{"compound": "HfZrSn2Te8", "system": "atomically thin sheet", "method": "DFT-LDA", "electron work function [eV]": 5.3}
{"compound": "trigonal Sc3C2Br", "space_group": "P-3m1, No. 164", "method": "WC", "conduction-band effective mass [mₑ]": 0.35}
{"compound": "trigonal CuZnO2", "space_group": "P3m1, No. 156", "method": "DFT (r2SCAN)", "near-Fermi-level density of states (DOS, window half-width ≈ 0.4 eV) [states/eV per atom]": 0.422, "spin polarization P close to the Fermi level [%]": -74.52, "maximum local spin moment [Bohr magnetons]": 0.647}
{"compound": "Sn3Ge7", "space_group": "R3m", "system": "+2.25% biaxial strain in the (0001) plane", "method": "DFT (PBE)", "unit-cell parameter a [Å]": 4.348, "c-axis lattice parameter [Å]": 52.38, "ρ_calc [g cm⁻³]": 5.022, "mean nearest-neighbour distance [Å]": 2.592, "shortest Sn–neighbor distance in the first coordination shell [Å]": 2.673, "largest Sn–ligand distance in the first coordination shell [Å]": 2.798}
{"compound": "orthorhombic NiVBi2O8", "space_group": "Imm2, No. 44", "method": "PBE+U", "formation energy per atom [eV per atom]": -1.6}
{"compound": "monoclinic Co3NiC2", "space_group": "Pm, No. 6", "system": "biaxial ε_∥ = +2.4%, (001) plane", "method": "DFT-LDA", "near-Fermi-level density of states (DOS, window half-width ≈ 0.2 eV) [states/eV per atom]": 0.626}
{"compound": "GeSe", "system": "sheet", "method": "DFT (PBE)", "average in-plane Young's modulus of the sheet [N/m]": 24.92}
{"compound": "hexagonal La2SSe2", "space_group": "P-6m2, No. 187", "system": "biaxial ε_∥ = -1.2%, (10-10) plane", "method": "DFT (PBE)", "average volume per atom [Å^3/atom]": 35}
{"compound": "monoclinic Pb2NiVO6", "space_group": "C2/m, No. 12", "method": "DFT (r2SCAN)", "magnetic moment [μB per atom]": 0.0}
{"compound": "BiAlO3", "space_group": "I4/mcm", "method": "DFT (r2SCAN)", "conduction-band effective mass [mₑ]": 0.24}
{"compound": "rhombohedral BaSrTi2O6 (BST50)", "space_group": "R3m, No. 160", "system": "(0001)-plane biaxial strain: +2%, cell clamped out of plane", "method": "DFT (PBEsol)", "energy relative to the unstrained structure [meV atom⁻¹]": 10.19, "mean biaxial stress (tension positive) [GPa]": 6.625}
{"compound": "trigonal In2CeAs2", "space_group": "P-3m1, No. 164", "method": "DFT (r2SCAN)", "spin polarization P close to the Fermi level [%]": 74.41, "maximum local spin moment [Bohr magnetons]": 1.159}